First-principles data

Formula; Space group; Case; Method; Result
ordered Cs0.5Rb0.5N3; P4/mcc; -; HSE06; "theoretical smallest direct band-gap energy Eg,dir 5.55 eV; theoretical electronic band gap Eg with SOC included 5.55 eV"
Li2ThCl6; P-31m; -; r²SCAN; theoretical smallest direct band-gap energy Eg,dir 4.97 eV
K2VOF5; I4mm; -; HSE06; theoretical smallest direct band-gap energy Eg,dir 4.92 eV
CsAlO2; Fd-3m; -; HSE06; theoretical smallest direct band-gap energy Eg,dir 6.15 eV
olivine-type Na2ZnCl4; -; -; HSE06; theoretical smallest direct band-gap energy Eg,dir 6.18 eV
FrUTaO6; Imma; no spin; r²SCAN; theoretical smallest direct band-gap energy Eg,dir 2.07 eV
KNaTa2S4; P-3m1; -; r²SCAN; theoretical smallest direct band-gap energy Eg,dir 1.58 eV
Sr(PF6)Cl; Pnma; -; HSE06; theoretical smallest direct band-gap energy Eg,dir 7.33 eV
HBO2; R-3m; -; r²SCAN; theoretical smallest direct band-gap energy Eg,dir 8.66 eV
Pb4Bi2O7; C2/m; -; HSE06; theoretical smallest direct band-gap energy Eg,dir 2.51 eV
TlInCl2; P21/m; -; r2SCAN+rVV10; theoretical smallest direct band-gap energy Eg,dir 1.93 eV
Li3NbO4; C2/m; -; r2SCAN+rVV10; theoretical smallest direct band-gap energy Eg,dir 4.84 eV